amorphous ternary oxide containing gallium and zinc in a mole ratio of 5 to 1, Ga atom (bonded to 4 O; 2.50 Å from the defect) at interstitial H (charge +1; as a hydroxyl; nearest metals Ga at 2.3 Å, Ga at 2.3 Å, Ga at 2.5 Å, Ga at 3.3 Å and Ga at 3.3 Å); LAK on r2SCAN geometries (remark: such values missed their lab check; a learned potential made the glass); quadrupole coupling C_Q of ⁷¹Ga: 16.8 MHz
amorphous Ga-Zn oxide (Ga:Zn = 2:1), Ga atom (bonded to 4 O; 3.22 Å from the defect) at interstitial H (charge +1; as a hydroxyl; nearest metals Ga at 2.4 Å, Ga at 2.6 Å, Zn at 2.6 Å, Ga at 2.6 Å and Zn at 3.2 Å); LAK on r2SCAN geometries (remark: such values missed their lab check; a learned potential made the glass); quadrupole coupling C_Q of ⁷¹Ga: -12.9 MHz
amorphous In-Ga-Zn-O (In:Ga:Zn = 5:1:6), Ga atom (bonded to 5 O; to 4 O without the defect; 2.70 Å from the defect) at interstitial H (charge -1; as a hydroxyl; nearest metals Zn at 2.5 Å, Zn at 2.6 Å, Ga at 2.7 Å, In at 2.7 Å and In at 2.8 Å); HSE06 on r2SCAN geometries (remark: such values missed their lab check; a learned potential made the glass; it may ionize in a larger cell; metals trap two of the electrons, and in HSE06 such forms are almost never as stable as charge +1; includes a lasting rearrangement of the glass); quadrupole coupling C_Q of ⁷¹Ga: 21.9 MHz
amorphous ternary oxide containing indium and gallium in a mole ratio of 2 to 1, Ga atom (bonded to 5 O; 3.81 Å from the defect) at an O vacancy holding one H (charge +1; as H on metal; the missing O was bonded to 4 In; nearest metals In at 2.0 Å, In at 2.2 Å, In at 2.3 Å, In at 2.6 Å and In at 3.6 Å); LAK on r2SCAN geometries (remark: such values missed their lab check; a learned potential made the glass; the sign means little, as η is near 1); quadrupole coupling C_Q of ⁷¹Ga: -7.1 MHz
amorphous In-Ga-Zn-O (In:Ga:Zn = 4:1:1), Ga atom (bonded to 5 O at 1.91 to 2.09 Å), pristine structure from quench run 5; LAK on r2SCAN geometries (remark: such values missed their lab check; a learned potential made the glass); quadrupole coupling C_Q of ⁷¹Ga: -13.3 MHz
amorphous ternary oxide containing indium and gallium in a mole ratio of 3 to 1, Ga atom (neighbours O at 1.85, 1.85 and 1.89 Å; H at 1.65 Å; nearest metal In at 3.33 Å; 1.65 Å from the defect) at an O vacancy with one H 3.7 Å away (charge -1; as H on metal; the missing O was bonded to 2 In and 1 Ga; the metals nearest to the vacant site are In at 2.0 Å, In at 2.0 Å, In at 3.4 Å, In at 3.4 Å and In at 3.5 Å); HSE06 on r2SCAN geometries (remark: such values missed their lab check; a learned potential made the glass; metals trap two of the electrons, and in HSE06 such forms are almost never as stable as charge +1); quadrupole coupling C_Q of ⁷¹Ga: 23.6 MHz; field-gradient asymmetry η: 0.60
amorphous InGaZnO4 (cooled at 270 K/ps), Ga atom (with a share of the trapped electrons; neighbours O at 1.85 and 1.87 Å; H at 1.68 Å; nearest metal In at 2.62 Å; 1.59 Å from the defect) at an O vacancy with one H 2.7 Å away (charge -1; as H on metal; the missing O was bonded to 1 In, 1 Ga and 1 Zn; the metals nearest to the vacant site are In at 1.3 Å, Ga at 1.6 Å, Zn at 2.7 Å, In at 3.1 Å and Ga at 3.4 Å); LAK on r2SCAN geometries (remark: such values missed their lab check; a learned potential made the glass; metals trap two of the electrons, and in HSE06 such forms are almost never as stable as charge +1); quadrupole coupling C_Q of ⁷¹Ga: 17.5 MHz; field-gradient asymmetry η: 0.89
amorphous In-Ga-Zn-O (In:Ga:Zn = 1:1:2), Ga atom (bonded to 5 O; 3.72 Å from the defect) at interstitial H (charge -1; as a hydroxyl; nearest metals Zn at 2.4 Å, Zn at 2.5 Å, Zn at 2.6 Å, Zn at 2.7 Å and In at 2.8 Å); r2SCAN meta-GGA (remark: such values missed their lab check; a learned potential made the glass; it may ionize in a larger cell; metals trap two of the electrons, and in HSE06 such forms are almost never as stable as charge +1); quadrupole coupling C_Q of ⁷¹Ga: -18.9 MHz; field-gradient asymmetry η: 0.65